spin-polarised G0W0 from HSE06 (with PBEsol+U's spin-orbit coupling added) gives Co₃O₂F₄ [P2₁/c, #14] (start: HSE06) a HSE06+G0W0 band gap with spin-orbit coupling of 2.63 eV, a splitting between majority- and minority-spin CBMs (HSE06-based G0W0, SOC included) of 0.00 eV and an energy of the lowest unoccupied d state above the CBM (G0W0 on HSE06, with SOC) of 0.00 eV.